Calculated properties

We ran DFT-r2SCAN on a neutral Cd antisite on the Li site (CdLi) in CdLi2Ge [#225] (32-atom cell) and found that its average outward displacement of the defect's nearest neighbors is 0.129 angstrom and its largest displacement magnitude among host-lattice atoms is 0.154 angstrom.
When a (11-20)-oriented film of PdPtMg4Ge2 (about 9 Å thick, with Zn for the outermost Mg) is calculated with AM05, the electronic DOS in a window of about ±0.2 eV centered on the Fermi energy is 0.244 states/eV per atom.
We ran DFT-r2SCAN on Pt3Co8 [#12] and found that its lattice parameter along the a axis is 8.172 angstrom, its lattice parameter b is 3.666 angstrom, its unit-cell edge length c is 9.333 angstrom, its calculated density is 13.03 g cm⁻³, its average nearest-neighbor distance is 2.553 angstrom and its angle between the a and c axes of the conventional cell is 105.6 degrees.
When a neutral Br vacancy in Ti2Cl3Br3 [P-62m] (24-atom cell) is calculated with r2SCAN+D3(BJ), the average outward displacement of the defect's nearest neighbors is 0.309 angstrom and the largest displacement magnitude among host-lattice atoms is 0.321 angstrom.